Formula	Space group	Case	Theory	Result	measured
Zn4SSe2Te	Pmm2, No. 25	substitutional I on the Te site, 1 in 4	PBEsol	lattice constant a 4.009 Å; lattice parameter b 4.067 Å; cell length c 11.40 Å; average of the 4 shortest interatomic distances from the doping site 2.780 Å; ΔV_atom/V_atom 1.416 %	-
Na3SbO3	I-43m, No. 217	substitutional N on the O site, 1 in 12	PBEsol	lattice constant a 9.552 Å; mean dopant–nearest-neighbour distance 1.960 Å; ΔV_atom/V_atom 1.416 %	-
rock-salt zirconium mononitride	-	substitutional Sn on the Zr site, 1 in 16	PBE	lattice constant a 4.617 Å; average of the 6 shortest interatomic distances from the doping site 2.345 Å; ΔV_atom/V_atom 1.388 %	-
ordered W0.5Mo0.5N	P3m1, No. 156	-	PBEsol	lattice constant a 5.677 Å; cell length c 5.676 Å	-
Cd4Mg2S3Se3	P-3m1, No. 164	-	r²SCAN	lattice constant a 3.879 Å; cell length c 19.13 Å	-
defect stannite HgIn2Te4	-	-	r²SCAN	lattice constant a 6.269 Å; cell length c 12.83 Å; ρ 6.195 g/cm^3; average nearest-neighbor distance ⟨d_NN⟩ 2.828 Å; average distance between In and its 4 nearest neighbours 2.823 Å	a = 6.186, c = 12.37 Å (defect stannite); HgIn2Te4 (defect chalcopyrite, I-4): density = 6.3 g/cm³ (structure assignment uncertain)
orthorhombic nickel germanide	-	substitutional Fe on the Ni site, 12.5% Fe	PBEsol	lattice constant a 5.371 Å; lattice parameter b 3.330 Å; cell length c 5.838 Å; average of the 10 shortest interatomic distances from the doping site 2.534 Å; ΔV_atom/V_atom -0.416 %	-
B4N3P	Cm, No. 8	-	r²SCAN	lattice constant a 9.090 Å; lattice parameter b 2.727 Å; cell length c 4.780 Å	-
TiSiC2	P3m1, No. 156	substitutional As on the C site (site 4 of 6), 1 in 18	PBE	lattice constant a 3.218 Å; cell length c 16.32 Å; average of the 4 shortest interatomic distances from the doping site 2.414 Å; ΔV_atom/V_atom 3.244 %	-
Hf2Zr2CN3	R3m, No. 160	substitutional O on the N site (next to 3 Hf and 3 Zr), 16.7% O	PBE	lattice constant a 3.256 Å; cell length c 31.79 Å; average of the 6 shortest interatomic distances from the doping site 2.323 Å; ΔV_atom/V_atom 0.122 %	-
rock-salt titanium monocarbide	-	-	PBE	lattice constant a 4.332 Å; ρ 4.892 g/cm^3; average nearest-neighbor distance ⟨d_NN⟩ 2.166 Å; minimum interatomic distance 2.166 Å	a = 4.328 Å (face-centred cubic), density = 4.92 g/cm³ (298 K)
W2MoNbS8	P-6m2, No. 187	substitutional Fe on the W site, 1 in 6	PBE+D3(BJ)	lattice constant a 3.185 Å; cell length c 23.85 Å; average of the 6 shortest interatomic distances from the doping site 2.323 Å; ΔV_atom/V_atom -0.947 %	-
In2GaTe2Se	P3m1, No. 156	substitutional Ge on the Ga site, 1 in 4	r²SCAN	lattice constant a 4.256 Å; cell length c 10.42 Å; average of the 6 shortest interatomic distances from the doping site 2.964 Å; ΔV_atom/V_atom 0.031 %	-
sulvanite-type copper tantalum sulfide	-	substitutional Cl on the S site, 12.5% Cl	PBEsol	lattice constant a 5.449 Å; average of the 4 shortest interatomic distances from the doping site 2.762 Å; ΔV_atom/V_atom 0.677 %	-
GeSi2	C2/m, No. 12	-	PBE	lattice constant a 13.04 Å; lattice parameter b 3.941 Å; cell length c 5.559 Å; conventional unit cell angle β 115.2 deg	-
ordered Ge0.4Si0.6	C2/m, No. 12	substitutional Ga on the Ge site (next to 1 Ge and 3 Si), 1 in 12	r²SCAN	lattice constant a 12.99 Å; lattice parameter b 3.902 Å; cell length c 9.551 Å; average of the 4 shortest interatomic distances from the doping site 2.403 Å; ΔV_atom/V_atom 0.010 %	-